Computed values

| crystal | case | theory | remark | C_Q (e²qQ/h) of ¹⁷O [MHz] |
|---|---|---|---|---|
| glassy InGaZnO4 | O atom (bonded to 1 In, 1 Ga and 1 Zn at 1.82 to 2.25 Å), quenched sample no. 5, free of defects | HSE06 on r²SCAN geometries | such values missed their lab check; a learned potential made the glass | 4.33 |